Computed values

With r2SCAN, we obtain for CoFeVGe (F-43m, cubic) a Re(ε) at 633 nm of 22 and a dielectric loss factor ε″ at 633 nm wavelength of 50.
With r²SCAN+rVV10, we obtain for Al2Sr2BaP4 (C2/m, monoclinic) a second-order elastic constant C46 of 1.1 GPa.
Calculations on Ti6Ca2O11N2 (Cm, monoclinic) with r2SCAN yield a conduction-band effective mass of 1.80 m_0.
With r2SCAN, we obtain for PtNi2FeN (P4/mmm, tetragonal) a volume per atom of 11 A^3/atom.